Calculated properties

r2SCAN gives the positive Frank partial dislocation in boron phosphide in F-43m (Burgers vector 1/3⟨111⟩, line along ⟨110⟩, fault plane (111), core structure: 5/7 ring, with every atom fourfold, dipole array with cores 16 Å apart) (remark: not checked against measurements; the cell has little or no gap, so it may not be converged) a shortest B-P bond length at the B core of 1.86 Å, a d_max(B–P) at the B core of 2.18 Å, a smallest B-B bond distance at the B core of 1.86 Å and a length of the most extended boron–boron bond at the boron core of 1.88 Å.